Computed values

We ran r2SCAN on HSE06 geometries on Zr on Al's site next to a vacancy of Al in wurtzite AlN (space group P63mc) (charge +1, spin 3/2, about Cs symmetry, nucleus: N with 3 Al at 1.89 to 1.94 Å and 1 Zr at 2.93 Å, 3.55 Å from the atom with the most spin) (remark: the ground state is unsure) and found that its quadrupole coupling eQVzz/h of ¹⁴N is 4.91 MHz and its net spin on the atom (in its Voronoi cell) is 0.773 electrons.